Calculated properties

With HSE06, we obtain for SrCu2O2 (I41/amd, #141) a mean atomic volume of 14.8 Å³ per atom.
With r²SCAN, we obtain for In2SiS (R-3m) a mean atomic volume of 21.8 Å³ per atom.